## gas-phase dissociative ionization e⁻ + SeMe(SMe) → Se(SMe) + CH3⁺ + 2 e⁻
B2GP-PLYP-D3(BJ)//ωB97X-D3(BJ) results
remark: not checked against measurements
thermodynamic threshold energy at 0 K: 11.99 eV

## gas-phase reaction InH2Cl → InH + HCl
transition-state theory on r2SCAN-D4//PBE0-D3(BJ) results
remark: not checked against measurements
lg(k∞/s⁻¹) at T = 200 °C: -4.6
lg(k∞/s⁻¹) at T = 300 °C: -1.4
lg(k∞/s⁻¹) at T = 400 °C: 0.8

## SiBr2Cl2 adsorbed on Si-terminated t-MoSi2(112)
detailed balance with unit sticking on optB88-vdW//rev-vdW-DF2 results
remark: the same calculation in rev-vdW-DF2 missed its lab check on binding energies
log10(k_d/s⁻¹) for desorption at 200 °C: 11.2
log10(k_d/s⁻¹) for desorption at 300 °C: 12.1
log10(k_d/s⁻¹) for desorption at 400 °C: 12.7

## OH-terminated amorphous Al2O3 (7.2 OH nm⁻²), reaction [C5H7O2]* + Mo(NMe2)4 → NMe2* + [C5H7O2]Mo(NMe2)3* (Mo(NMe2)4 = tetrakis(dimethylamido)molybdenum) at a full inhibitor layer of acetylacetone (enol) (bound by Hacac + OH* → C5H7O2* + H2O; 3.6 per nm²), less one molecule per cell,, 1.11 nm² periodic slab model
optB88-vdW//r2SCAN+rVV10 results
remark: not checked against measurements; one patch of a glass that a learned potential made; the slab has a lower form
energy change of reaction from isolated reactants to adsorbed products: 0.29 eV

## the gas-phase reaction FeCpCl(CO)2 → FeCpCl(CO) + CO
r2SCAN-D4//PBE0-D3(BJ) results
remark: this method missed its lab check; a ground state's spin is unsure
bond dissociation enthalpy at 298 K: 145.3 kJ mol⁻¹

## Al(CH3)2BrCl* + TiBr3* → Ti(CH3)Br3* + Al(CH3)BrCl* on Al3Ti(110) (Al termination)
rev-vdW-DF2 results
remark: this method missed its lab check; the program warned about an electronic state; the saddle is only one stage's, and another may be higher; DFT didn't follow the whole path
activation energy relative to the separately adsorbed reactants: 0.88 eV

## gas-phase reaction CH3CH2SH + Si(OH)(OSiH3)3 → H2O + Si(OSiH3)3(SCH2CH3), second reactant: a molecular model of a lone silanol; surface modeled: silica
PW6B95-D3(BJ)//ωB97X-D3(BJ) results
remark: not checked against measurements
enthalpy change from reactants to products at 298 K: 48.8 kJ mol⁻¹

## wurtzite-type GaN with lutetium substituted on 16.7% of the cation sites, (0001) film, -3% epitaxial strain, one Ga40Lu8N48 SQS supercell, single-domain state
DFT (PBEsol) results
remark: not checked against measurements
C11: 319 GPa
C12: 159 GPa
C13: 122 GPa
C33: 341 GPa
C44: 64 GPa

## amorphous In-Ga-Zn oxide (In:Ga:Zn = 1:1:2), O atom (bonded to 1 In, 1 Ga and 2 Zn; 2.68 Å from the defect) at an O vacancy (charge 0; the missing O was bonded to 2 In and 2 Zn; nearest metals Zn at 1.7 Å, In at 2.0 Å, In at 2.1 Å, Zn at 2.4 Å and In at 3.2 Å)
HSE06 on r2SCAN geometries results
remark: such values missed their lab check; a learned potential made the glass
oxygen-17 quadrupolar coupling C_Q: -3.56 MHz

## amorphous In-Ga-Zn oxide (In:Ga:Zn = 1:3:2), O atom (bonded to 2 Ga and 1 Zn at 1.87 to 1.96 Å), defect-free, quenched sample 2
DFT (r2SCAN) results
remark: such values missed their lab check; a learned potential made the glass
oxygen-17 quadrupolar coupling C_Q: 5.40 MHz
quadrupole asymmetry parameter η: 0.66

## clean MgO(100) slab, reaction Mg* + Al(C2H5)3(g) → [1 Al in Mg's place, with 1 C2H5 adsorbed]* + Mg(C2H5)2(g) at a top Mg atom (originally bonded to 5 O), in-plane supercell area: 1.41 nm2
rev-vdW-DF2//r2SCAN+rVV10 results
remark: not checked against measurements
reaction energy of the conversion: 1.08 eV

## aqueous cleavage of the Si-O bond of Si(CH=CH2)(OH)2-OSiH3 (a cluster model of a low-k film or a silane's monolayer) by HF, 3 extra explicit H2O, [etchant] = 1 M, associative pathway
PBE0-D3(BJ)/SMD//B3LYP-D4 results
remark: this method missed its lab check
largest free energy barrier at 25 °C measured from the reactants or any preceding minimum: 53.3 kJ mol⁻¹
common logarithm of the transition-state theory (TST) rate per bond per second in 1 molar etchant at 25 °C: 3.5

## β-Si3N4(0001) terminated by 6.0 OH and 6.0 NH per nm², after substitution of 2.0 OH per nm² by Cl, in-plane supercell area: 1.50 nm2
r2SCAN+rVV10 results
remark: the starting surface has a lower form
mean net atomic charge (Bader) before modification, surface Si that gains 1 added Cl neighbours: 3.25 e
post-modification mean Bader charge of surface Si bound to 1 added Cl: 3.18 e
avg. Si-N back bond length, surface before modification, intact bonds, surface Si with 1 added Cl: 1.724 Å
post-modification average Si–N back-bond distance (unbroken bonds) at surface Si sites with 1 added Cl: 1.716 Å

## gaseous isopropoxodimethylgallium (GaMe2(OiPr)), C atom (bonded to H, O and 2 C), free molecule
r2SCAN on r2SCAN+rVV10 geometries results
ground-state Bader charge of C: 0.56 e
atoms-in-molecules (AIM) charge on C with the core vacancy present and its charge counted: -0.55 e

## Si(100)-(2×1) with two H atoms per dimer, one at each end, C atom (in C3H6O2; bonded to 2 H and 2 C) of reacted EtCOOH (inserted into a surface Si-Si bond), at a coverage of 0.85/nm²
r2SCAN ΔSCF on r2SCAN+rVV10 geometries results
remark: not checked against measurements; other products may be lower
core-level C 1s binding-energy shift (relative to C bonded to 2 H and 2 C in gaseous EtCOOH): -1.72 eV
initial-state part of the C 1s shift (relative to C bonded to 2 H and 2 C in gaseous EtCOOH): 0.04 eV
final-state (screening) part of the C 1s shift (relative to C bonded to 2 H and 2 C in gaseous EtCOOH): -1.76 eV

## initially bare Si0.5Ge0.5(100), with buckled dimers (p(2×2)), after adsorbing 0.8 HCl per nm², in-plane supercell area: 1.23 nm2
HSE06//r2SCAN+rVV10 results
remark: one random arrangement of the alloy; r2SCAN+rVV10 missed its lab check on level shifts
VBM of the upper half of the slab vs. vacuum: -5.51 eV
local LUMO energy in the slab's upper half (vacuum level as zero): -4.64 eV